First-principles data

We ran DFT-PBEsol on Cu₂V (space group Immm) and found that its D_calc is 8.342 g/cm^3, its mean nearest-neighbour distance is 2.444 angstrom, its a-axis length is 2.444 angstrom, its lattice parameter b is 3.852 angstrom, its lattice parameter c is 7.529 angstrom and its average distance from the Cu site to its 12 nearest neighbors is 2.560 angstrom.
We ran hybrid DFT (HSE06) on CdZnSe₂ (space group P-4m2) and found that its D_calc is 5.370 g/cm^3, its mean nearest-neighbour distance is 2.546 angstrom, its a-axis length is 4.171 angstrom, its lattice parameter c is 11.94 angstrom and its average distance from the Zn site to its 4 nearest neighbors is 2.491 angstrom.
When SnGaPt₄ (space group P4/mmm) is calculated with DFT (r2SCAN), the D_calc is 14.96 g/cm^3, the mean nearest-neighbour distance is 2.564 angstrom, the a-axis length is 3.969 angstrom, the lattice parameter c is 6.828 angstrom and the average distance from the Sn site to its 8 nearest neighbors is 2.703 angstrom.
When LaEu3Po4 (space group Pm-3m) is calculated with DFT-PBEsol, the D_calc is 8.468 g/cm^3, the mean nearest-neighbour distance is 3.273 angstrom, the a-axis length is 6.547 angstrom, the average bond length from Eu to its 6 closest atoms is 3.273 angstrom and the average bond length from La to its 6 closest atoms is 3.273 angstrom.
We ran hybrid DFT (HSE06) on Li₃POSe₃ (space group Cm) and found that its D_calc is 3.245 g/cm^3, its mean nearest-neighbour distance is 1.967 angstrom, its a-axis length is 8.251 angstrom, its lattice parameter b is 8.163 angstrom, its lattice parameter c is 6.103 angstrom and its lattice parameter β (conventional cell) is 130.7 deg.
When Ga₂CuAuSe₄ (space group I-4) is calculated with DFT (r2SCAN), the D_calc is 6.421 g/cm^3, the mean nearest-neighbour distance is 2.446 angstrom, the a-axis length is 5.748 angstrom, the lattice parameter c is 11.20 angstrom and the average distance from the Ga site to its 4 nearest neighbors is 2.436 angstrom.
When RhLaSi (space group P4/nmm) is calculated with DFT-PBEsol, the D_calc is 7.331 g/cm^3, the mean nearest-neighbour distance is 2.644 angstrom, the a-axis length is 4.073 angstrom, the lattice parameter c is 7.369 angstrom and the average distance from the La site to its 14 nearest neighbors is 3.407 angstrom.
We ran DFT (r2SCAN) on SnCd₂LaGe (space group I4mm) and found that its D_calc is 7.348 g/cm^3, its mean nearest-neighbour distance is 2.898 angstrom, its a-axis length is 4.404 angstrom, its lattice parameter c is 12.94 angstrom and its average distance from the Cd site to its 4 nearest neighbors is 2.884 angstrom.
We ran DFT-PBEsol on TaSi₄C₄Sn (space group P3m1) and found that its D_calc is 5.962 g/cm^3, its mean nearest-neighbour distance is 1.970 angstrom, its a-axis length is 3.109 angstrom, its lattice parameter c is 15.30 angstrom and its average distance from the Ta site to its 3 nearest neighbors is 2.639 angstrom.
When PdTlKCl₃Br (space group Pm) is calculated with hybrid DFT (HSE06), the D_calc is 3.914 g/cm^3, the mean nearest-neighbour distance is 2.619 angstrom, the a-axis length is 7.226 angstrom, the lattice parameter b is 4.275 angstrom, the lattice parameter c is 7.370 angstrom and the lattice parameter β (conventional cell) is 92.41 deg.
When AlFe₃ (space group Fm-3m) is calculated with DFT-PBEsol, the D_calc is 7.121 g/cm^3, the mean nearest-neighbour distance is 2.451 angstrom, the a-axis length is 5.661 angstrom and the average distance from the Fe site to its 8 nearest neighbors is 2.451 angstrom. When it is measured, the density is 6.7 g/cm³ and a = 5.792 Å (BiF3 type (D03)).
When Sn₃CdPb₂Se₆ (space group C2/m) is calculated with DFT-PBEsol, the D_calc is 7.089 g/cm^3, the mean nearest-neighbour distance is 2.885 angstrom, the a-axis length is 18.31 angstrom, the lattice parameter b is 4.227 angstrom, the lattice parameter c is 8.444 angstrom and the lattice parameter β (conventional cell) is 103.4 deg.
When BaSbAuTe₃ (space group P2₁/m) is calculated with DFT-PBEsol, the D_calc is 7.236 g/cm^3, the mean nearest-neighbour distance is 2.995 angstrom, the a-axis length is 9.075 angstrom, the lattice parameter b is 4.449 angstrom, the lattice parameter β (conventional cell) is 102.3 deg and the average distance from the Sb site to its 6 nearest neighbors is 3.051 angstrom.
We ran DFT-PBEsol on Ni₄CaS₄O₄ (space group C2/m) and found that its D_calc is 4.527 g/cm^3, its mean nearest-neighbour distance is 1.952 angstrom, its a-axis length is 10.03 angstrom, its lattice parameter b is 5.844 angstrom, its lattice parameter c is 7.593 angstrom and its lattice parameter β (conventional cell) is 129.6 deg.
We ran r2SCAN+rVV10 on Ti₂PtHfS₈ (space group P3m1) and found that its D_calc is 5.002 g/cm^3, its mean nearest-neighbour distance is 2.445 angstrom, its a-axis length is 3.506 angstrom, its lattice parameter c is 22.64 angstrom and its average distance from the Pt site to its 6 nearest neighbors is 2.380 angstrom.
When Zn₂AcPAs₂N₂ (space group Fmm2) is calculated with DFT (r2SCAN), the D_calc is 6.671 g/cm^3, the mean nearest-neighbour distance is 2.127 angstrom, the a-axis length is 7.873 angstrom, the lattice parameter b is 9.725 angstrom, the lattice parameter c is 7.369 angstrom and the nearest-neighbor distance averaged over N atoms is 1.615 angstrom.